Simulation summary

At the PBE0@PBE level, a (0 0 1)-oriented surface of cotunnite-type ZrO2 (12.9 Å thick film) shows an electron affinity of 3.23 eV. In the lab, ZrO2 (phase not stated) shows an electron affinity of 2.5 eV.
At the LDA level, a (0 1 0)-oriented surface of orthorhombic InGaN2 (Pmc2_1) (5.9 Å thick film) shows an electron affinity of 4.67 eV.
At the WC level, a (11-20)-oriented surface of rhombohedral Ga2CO (R3m) (8.2 Å thick film) shows an electron affinity of 4.79 eV.
According to PBEsol, a (0 0 1)-oriented surface of tetragonal rutile SnO2 (8.0 Å thick film) has an electron affinity of 5.92 eV. In the lab, SnO2 (P42/mnm) shows an electron affinity of 4.3 eV.
At the HSEsol level, an isolated sheet of massicot (PbO) (thickness 1 layer) shows an electron affinity of 1.84 eV.
At the HSE06@PBE level, the (100) surface of Al3NAs2 (I-4m2) (9.4 Å film) shows an electron affinity of 3.96 eV.
At the rev-vdW-DF2 level, an isolated sheet of orthorhombic PbSnNF (Pmm2) (thickness 1 layer) (remark: doubtful) shows an electron affinity of 4.78 eV.
At the LDA level, an isolated sheet of rhombohedral WSTe (R3m) (thickness 1 layer) (remark: doubtful) shows an electron affinity of 4.70 eV.
According to HSE06, a (1 1 0)-oriented surface of orthorhombic TiSnS4 (Imma) (10.2 Å thick film) has an electron affinity of 5.21 eV.
At the PBE+D3(BJ) level, a neutral Te-on-Se antisite (3-fold site) in a sheet of Bi4Te3Se3 (20-atom cell) (remark: doubtful) shows an electron affinity of 4.72 eV.
At the PBE level, a slab cut parallel to the (010) plane of SrCl2 (thickness ≈ 13 Å, Br substituted for the outermost Cl) shows an electron affinity of 2.84 eV.
At the PBEsol level, a (10-10)-oriented surface of rhombohedral InGaS3 (R32) (7.4 Å thick film) shows an electron affinity of 4.83 eV.